First-principles data

r2SCAN-L predicts that a 2D form of BiSeBr (P6₃mc) (2 monolayers) (remark: doubtful) has an EA of 5.1 eV.
DFT-r2SCAN predicts that Mo₂WNb₃ (010) (Cm) (thickness t = 8.0 Å) has a surface formation energy of 3.3 J/m².
DFT-r2SCAN gives a neutral Sc vacancy (12-fold site) in Mg3Sc4Rh (P4/mmm) (32-atom cell, from the pure elements) a defect formation energy of 1.6 eV.
DFT-r2SCAN gives CdAg₂SiSe₂Te₂ (Fmm2) a volume per atom of 29 Å³/atom.
WC gives a slab cut parallel to the (112̄0) plane of Ga₂Pd₂LaBa (thickness ≈ 9 Å, Pb substituted for the outermost Ga) a density of electronic states g(E) within roughly 0.2 eV on either side of the Fermi level of 0.718 states/eV per atom.
DFT-HSE06 predicts that ZnPd₂Fe (110) (P4/mmm) (thickness t = 7.8 Å) (remark: doubtful: it includes the strain energy of another functional's geometry) has a surface formation energy of 1.4 J/m².
DFT-HSE06 gives Zn₂BeTe₃ (100) (Imm2) (thickness t = 6.3 Å) an EA of 3.5 eV.
DFT-r2SCAN gives the Na_Ca defect (11-fold site) in Ca₃SiO (Imma) (1/18 substitution) a substitutional energy of 1.2 eV.